DFT results

Sc₄GeTe₃ [No. 65] | PBEsol | electronic density of states near the Fermi level (within about 0.4 eV) 0.482 states/eV per atom
YTi₂Fe₉ [No. 166] | PBEsol (remark: doubtful: it relaxed to a cell whose proportions differ from the given one's by over 8%) | electronic density of states near the Fermi level (within about 0.4 eV) 1.022 states/eV per atom | spin polarization near E_F -6.16 % | largest atomic spin magnetic moment 2.034 Bohr magnetons
CaAu₅Ga₂ [No. 71] | HSE06 | electronic density of states near the Fermi level (within about 0.4 eV) 0.329 states/eV per atom
V₃Mo [No. 225], titanium on the molybdenum site, 1 in 8 | r²SCAN+D3(BJ) | electronic density of states near the Fermi level (within about 0.4 eV) 1.351 states/eV per atom
Mg₅Pt₆Ni [No. 71], neutral boron at an interstitial site, 36-atom cell | HSE06 | electronic density of states near the Fermi level (within about 0.4 eV) 0.262 states/eV per atom
Ti₂Mo₃Si₃ [No. 15], silver on the titanium site, 1 in 8 | HSE06 | electronic density of states near the Fermi level (within about 0.4 eV) 0.441 states/eV per atom
Sr₂Rh₂Ga₃ [No. 12], ruthenium on the rhodium site, 1 in 8 | GAM (remark: doubtful: the cells may differ in a second way, such as a distortion that only some of them made, so their differences needn't come from the stated change) | electronic density of states near the Fermi level (within about 0.4 eV) 0.471 states/eV per atom
Hf2Mn3Ga [P63/mmc] | HSE06 | electronic density of states near the Fermi level (within about 0.4 eV) 0.519 states/eV per atom
ordered Ta₀.₂₅Nb₀.₇₅Zn [No. 107] | mBEEF | electronic density of states near the Fermi level (within about 0.4 eV) 0.789 states/eV per atom | ΔH_mix relative to TaZn (P4/nmm) and NbZn (P4/nmm) -0.125 meV/atom
TaWSe₂Te₂ [No. 156], sulfur on the selenium site (site 2 of 4), 1 in 12 | TM | electronic density of states near the Fermi level (within about 0.4 eV) 0.416 states/eV per atom
D022 titanium trialuminide, manganese on the aluminum site (site 1 of 2), 1 in 27 | HSE06 | electronic density of states near the Fermi level (within about 0.4 eV) 0.368 states/eV per atom | spin polarization near E_F 7.28 % | net μ_spin per cell 2.549 Bohr magnetons | largest atomic spin magnetic moment 4.182 Bohr magnetons
Mg₃Hf₂TaN₆ [No. 12], neutral oxygen at an interstitial site, 36-atom cell | r²SCAN+rVV10 | electronic density of states near the Fermi level (within about 0.4 eV) 0.086 states/eV per atom